| formula | system | theory | remark | average Cl–Au ICOHP of added Cl bonded to 2 Au [eV] | ICOBI bond index of the Cl–Au bonds, averaged over added Cl with Au coordination number 2 |
|---|---|---|---|---|---|
| initially bare Au(100), after adsorbing 8.9 Cl per nm² | 1.34 nm² cell | r2SCAN+rVV10 | a rebuilt layer, which a real surface needn't reach; from a provisional projection | -1.71 | 0.28 |